- Zn3MgF8 (Immm): GGA-PBEsol polycrystalline shear wave velocity 2.937 km s⁻¹, Debye temperature derived from elastic moduli 435.4 K
- NbTi3N4 (Pm-3m): PET-OMat-S (machine-learned potential) (remark: without LO-TO splitting) top zone-centre optical mode 553 cm⁻¹